- cubic diamond (C), (111) biaxial strain, ε = +1.5%: HSE06 calculated band gap 5.26 eV [measured: C (diamond, Fd-3m): band gap = 5.47 eV (undoped)]
- SnGe7 (Cm, #8), under biaxial strain of +2% in the (001) plane, other dimensions fixed: PBE density of states within about 0.2 eV of the Fermi level 0.064 states/eV per atom, energy relative to the unstrained cell 7.863 meV/atom, mean in-plane stress, positive in tension 2.327 GPa